Calculated properties

Q: What does PET-MAD-S 1.6 (machine-learned potential) give for rutile-type ZrO2 (biaxially strained by +1% in the (001) plane)?
A: The energy relative to the unstrained cell is 2.634 meV/atom and the mean in-plane stress, positive in tension is 3.232 GPa.

Q: What does PET-OMAD-S (machine-learned potential) give for CdHg3STe3 in Amm2 (+1.6% biaxial strain in the (001) plane, other dimensions held)?
A: The energy relative to the unstrained cell is 4.380 meV/atom and the mean in-plane stress, positive in tension is 1.332 GPa.

Q: What does r2SCAN+D3(BJ) give for SrCa3S4 in P4/mmm (-0.75% uniaxial strain parallel to [110])?
A: The energy relative to the unstrained cell is 0.575 meV/atom and the uniaxial stress, positive in tension is -1.046 GPa.

Q: What does PET-OMat-S+D3(BJ) (machine-learned potential) give for AlPS3Se in P1 (+1.6% biaxial (001) strain at constant perpendicular cell length)?
A: The energy relative to the unstrained cell is 1.719 meV/atom and the mean in-plane stress, positive in tension is 0.745 GPa.

Q: What does PET-OMat-S (machine-learned potential) give for SiSe2 in I-42d (biaxially strained by +1.2% in the (001) plane)?
A: The energy relative to the unstrained cell is 0.422 meV/atom and the mean in-plane stress, positive in tension is 0.206 GPa.

Q: What does PET-OMAD-S (machine-learned potential) give for cubic Si3N4 (+2.4% uniaxial strain parallel to [001])?
A: The energy relative to the unstrained cell is 6.169 meV/atom and the uniaxial stress, positive in tension is 9.933 GPa.

Q: What does hybrid DFT (HSE06) give for Li5AgCu4 in Cmmm (-2.25% uniaxial strain parallel to [100]) (remark: doubtful)?
A: The energy relative to the unstrained cell is 1.580 meV/atom.

Task: estimate the BEEF-vdW result for Pb5S3Se2 in R-3m (-4.5% uniaxial strain parallel to [0001]).
Answer: energy relative to the unstrained cell 8.774 meV/atom and uniaxial stress, positive in tension -2.033 GPa